Crystal, Space group, Case, Functional, Remark, "Binding energy of interstitial Ar to the vacancy (positive if they attract, without zero-point energy) [eV]", "Binding energy of interstitial Ar to the vacancy (positive if they attract, with zero-point energy) [eV]"
CoAl, No. 221, "Ar bound to the Co vacancy, Ar coordinated by 8 Al and 6 Co", r2SCAN, "not checked against measurements; run without spin, though r2SCAN would give the crystal moments; the small cell strains the interstitial, raising its energy", 5.29, 5.32